DFT results

Sn(NMe2)4 adsorbed on bare Si(100), with buckled dimers (p(2×2)), coverage 0.85 per nm², intact; ωB97M-V//r²SCAN+rVV10 (remark: the same calculation in r2SCAN+rVV10 missed its lab check; at best metastable, as a reacted form is lower in r2SCAN+rVV10); ΔE_ads (negative means binding) -1.97 eV
HONH + H channel of gas-phase NH2OH dissociation, parent molecule: hydroxylamine; PBE0-D3(BJ)//ωB97X-D3(BJ) (remark: not checked against measurements); bond dissociation energy at 0 K 3.41 eV
one Ar atom on free-standing pristine monolayer InSe, in its well within the opening; r²SCAN+rVV10; perpendicular distance to the sheet mid-plane 0.00 angstrom; q_Bader(Ar) -0.14 e; distance d(Ar–In) from the guest Ar to the sheet's closest In 2.94 angstrom; enlargement of the opening, measured as the mean in-plane movement of the guest's nearest neighbours away from it 0.25 angstrom; maximum displacement d_max of any atom in the sheet 0.26 angstrom; total m_spin 0.00 μB
gas-phase ion-pair formation e⁻ + Fe(chd)(CO)2 → Fe(chd)(CO)⁻ + CO⁺ + e⁻, chd: 1,3-cyclohexadiene; r²SCAN-D4//ωB97X-D3(BJ) (remark: not checked against measurements; the double hybrid and the other functionals disagree; a ground state's spin is unsure); minimum energy thermochemically required for the reaction at 0 K 14.67 eV
gaseous Rh(acac)(C2H4)2, name: (acetylacetonato)bis(ethylene)rhodium; PBE0-D3(BJ)//ωB97X-D3(BJ) (remark: not checked against measurements); vertical ionisation energy (VIE) 7.25 eV; IP_ad 7.05 eV; adiabatic electron affinity (EA_a) 0.33 eV; VDE of the anion 2.45 eV
amorphous phase of InGaZnO4 (270 K/ps quench), Ga atom (bonded to 4 O at 1.84 to 1.89 Å) (the lower in coupling of 2 such), pristine structure from quench run 1; LAK on r²SCAN geometries (remark: such values missed their lab check; a learned potential made the glass); ⁷¹Ga quadrupolar coupling constant C_Q -15.7 MHz
reaction Al(C2H5)3Cl* + ScCp2* → Sc(C2H5)Cp2* + Al(C2H5)2Cl* on Al/Sc-terminated Al3Sc(111); harmonic transition-state theory on r²SCAN+rVV10//rev-vdW-DF2 (remark: the same calculation in rev-vdW-DF2 missed its lab check on barriers; close to its periodic image, so may depend on the cell's size; only an estimate, as no saddle converged); base-10 logarithm of the per-site forward rate constant in s⁻¹ at 200 °C and unit coverages 4.1; base-10 logarithm of the per-site forward rate constant in s⁻¹ at 300 °C and unit coverages 5.2; base-10 logarithm of the per-site forward rate constant in s⁻¹ at 400 °C and unit coverages 6.0; log₁₀(k_−1/s⁻¹), reverse step, per site with θ = 1 for each reacting adsorbate, T = 300 °C 3.7
single tungsten adatom on suspended monolayer MoSe2 (1H polytype) without defects, adsorbed state, 81-atom supercell of the sheet; HSE06+rVV10 on r²SCAN+rVV10 geometries; HOMO energy referenced to vacuum at the atom-bearing face -4.85 eV; ε_LUMO relative to E_vac on the atom's side -3.96 eV